rhombohedral GeSb2Se4 (No. 160) / r²SCAN (remark: doubtful: the gap is so narrow that the bands may be inverted) / mean electron effective mass 0.66 electron masses
monoclinic Sb4Se3SI4 (No. 6) / PBE+D3(BJ) / mean electron effective mass 0.32 electron masses
α-PbO2-type titania, +2% strain along [010], no Poisson relaxation / GFN1-xTB (tight binding) (remark: doubtful) / mean electron effective mass 4.93 electron masses [experiment: unstrained TiO2 (anatase, I41/amd): electron mass = 1 m_e (approximate)]
YLuSi2O7 (C2) / r²SCAN / mean electron effective mass 0.51 electron masses
tetragonal AgCu2Br3 (No. 119) / GGA-PBEsol / mean electron effective mass 0.10 electron masses
tetragonal SrPbHf2O6 (No. 123) / GGA-PBE (remark: doubtful) / mean electron effective mass 0.82 electron masses
trigonal ScGaBN3 (No. 164) / LAK / mean electron effective mass 0.93 electron masses
CsLuS2O8 (C2/m), +1% biaxial strain in the (100) plane / r²SCAN / mean electron effective mass 0.55 electron masses
orthorhombic BaCaZr2O6 (No. 38) / GGA-PBEsol / mean electron effective mass 0.74 electron masses
tetragonal Ba2TiZrO6 (No. 123) / r²SCAN / mean electron effective mass 0.67 electron masses
Rb2PbSeSO6 (R-3m), on the lattice of Rb2CdSeSO6 / GGA-PBE / mean electron effective mass 0.48 electron masses
monoclinic Ta3VO10 (No. 6), (001) biaxial strain, ε = -0.8% / GGA-PBE / mean electron effective mass 2.77 electron masses
tetragonal K3TaNb2O9 (No. 123) / GGA-PBEsol / mean electron effective mass 0.39 electron masses
rhombohedral Hf2Si3C5 (No. 160), (0001) biaxial strain, ε = +3% / GGA-PBE / mean electron effective mass 0.72 electron masses
tetragonal AlVO4 (aluminum orthovanadate) (No. 119), (100) biaxial strain, ε = +1% / PW91 (remark: doubtful) / mean electron effective mass 0.43 electron masses
GeSi2 (Imma), at 4.5 GPa / DFT-LDA (remark: doubtful: the gap is so narrow that the bands may be inverted) / mean electron effective mass 0.28 electron masses
Pb2ZnO3 (C2/m) / PBEsol+D3(BJ) / mean electron effective mass 0.72 electron masses
tetragonal InGa5Al2N8 (No. 119), (001) in-plane biaxial strain of +1%, no out-of-plane cell relaxation / GLLB-SC / mean electron effective mass 0.20 electron masses
trigonal MgMnTe2 (No. 156) / LDA+U (remark: not the ground state; doubtful) / mean electron effective mass 1.84 electron masses
LiCuTa2O6 (R3) / GGA-PBEsol / mean electron effective mass 0.83 electron masses
cubic WO3 (tungstic oxide) (No. 221), under uniaxial strain of -3% in the [110] direction / GGA-PBE (remark: doubtful) / mean electron effective mass 0.24 electron masses [experiment: unstrained WO3 (P21/c): electron mass = 0.9 m_e (298 K, approximate value)]
rhombohedral BiAlO3 (No. 160), 2.5 GPa / GLLB-SC / mean electron effective mass 0.34 electron masses
SnO (stannous oxide), ultrathin sheet, uniaxial strain of +1% in the sheet plane, transverse to the shortest primitive vector / GGA-PBEsol / mean electron effective mass 0.42 electron masses
InGaB2N4 (P3m1) / r2SCAN+rVV10 / mean electron effective mass 0.34 electron masses
trigonal AgCuCl2 (No. 156) / GGA-PBEsol (remark: doubtful: the gap is so narrow that the bands may be inverted) / mean electron effective mass 0.17 electron masses
trigonal AlGaN2 (No. 156) / optB86b-vdW / mean electron effective mass 0.24 electron masses
orthorhombic ScInAlN3 (No. 44), under uniaxial strain of +0.8% in the [001] direction / AM05 / mean electron effective mass 0.50 electron masses
orthorhombic MgHf2O5 (No. 63), (010) biaxial strain, ε = +0.5% / GGA-PBEsol (remark: doubtful) / mean electron effective mass 0.47 electron masses
SrSc2PbO6 (R32) / GGA-PBE / mean electron effective mass 0.31 electron masses
tetragonal MgSn3O4 (No. 99) / rev-vdW-DF2 / mean electron effective mass 0.49 electron masses
orthorhombic MgZnF4 (No. 65) / AM05 / mean electron effective mass 0.50 electron masses
K3SbNb2O9 (P4/mmm) / DFT-LDA / mean electron effective mass 0.29 electron masses